DFT results

DFT-r2SCAN gives WO2Cl [P4/mmm] (+1.6% biaxial strain in the (001) plane) (remark: doubtful) an electronic density of states near the Fermi level (within about 0.2 eV) of 0.314 states/eV per atom. DFT (LDA) gives polydymite (trinickel tetrasulfide) (remark: doubtful: it includes the strain energy of another functional's geometry) an enthalpy of formation of -0.58 eV atom⁻¹. In the lab, it shows a formation enthalpy of -301.2 kJ/mol (298 K).